Calculated properties

Calculations on C4H6I2N2Zn (Cmcm) (under 1 GPa pressure) with r²SCAN+D3(BJ) (remark: without LO-TO splitting) yield a highest-frequency Γ mode without LO–TO splitting of 3163 cm^-1.
Calculations on BaRh3Zn2 intermetallic (P6/mmm) (-3.6% equibiaxial strain in (0001)) with r²SCAN+SOC (remark: doubtful: the average over energy may be far from the value at the Fermi level itself, and can even change the other way) yield a D(E) averaged from about 0.2 eV below to about 0.2 eV above E_F of 0.948 states/eV per atom.